Computed values

Crystal & Symmetry & Case & Functional & Relative change in the (001) interplanar spacing [%] \\
\hline
tetragonal Cu$_2$ZnGeTe$_4$ & I$\bar{4}$2m, no. 121 & (001)-plane biaxial strain: -0.5% & r2SCAN meta-GGA & 0.561 \\